Si–O bond cleavage by aqueous OH⁻ at SiF2-O in the SiF2O(SiH2O)2 ring (a cluster model of strained SiO2), associative pathway, 3 additional explicit waters, etchant concentration 1 mol/L
functional: ωB97M-V/SMD//B3LYP-D4
remark: this method missed its lab check
Gibbs energy barrier at 25 °C (largest rise from the reactants or any minimum reached first): 37.3 kJ/mol
log10 of the Eyring rate per bond in s⁻¹ (25 °C, 1 mol/L of etchant): 6.3

Si-O bond breaking by H2O in the water-solvated SiF3-OSiF3 cluster model of SiO2, 3 additional explicit water molecules, pure water, associative mechanism
functional: r2SCAN-D4/SMD//B3LYP-D4
remark: this method missed its lab check
Gibbs energy barrier at 25 °C (largest rise from the reactants or any minimum reached first, even off the path): 24.5 kJ/mol
log10 of the Eyring rate per bond in s⁻¹ (25 °C, in pure water): 8.5